DFT results

formula & case & theory & result \\
\hline
initial complex formed between Pt(CH$_{3}$)(OH)(CO)$_{2}$ and H$_{2}$O in the gas phase before protolytic cleavage to Pt(OH)$_{2}$(CO)$_{2}$ and CH$_{4}$ & spin singlet & ωB97X-D3(BJ) & r_H–C (bond formed during the reaction) 4.16 Å; Mayer bond order of the H–C bond formed in the reaction 0.00 \\
initial complex formed between In(CH$_{3}$)Cl$_{2}$ and HCl in the gas phase before protolytic cleavage to InCl$_{3}$ and CH$_{4}$ & spin singlet & ωB97X-D3(BJ) & r_H–C (bond formed during the reaction) 4.24 Å; Mayer bond order of the H–C bond formed in the reaction 0.00 \\
the gas-phase protolysis Ti(CH3)Cl3 + H2O2 → Ti(OOH)Cl3 + CH4 & - & ωB97X-D3(BJ) & new H–C bond length in the second product 1.10 Å; second-product Mayer bond order for the newly created H–C bond 1.00 \\
initial complex formed between Ga(C$_{2}$H$_{5}$)$_{3}$ and PH$_{3}$ in the gas phase before protolytic cleavage to Ga(C$_{2}$H$_{5}$)$_{2}$(PH$_{2}$) and C$_{2}$H$_{6}$ & spin singlet & ωB97X-D3(BJ) & r_H–C (bond formed during the reaction) 3.69 Å; Mayer bond order of the H–C bond formed in the reaction 0.00 \\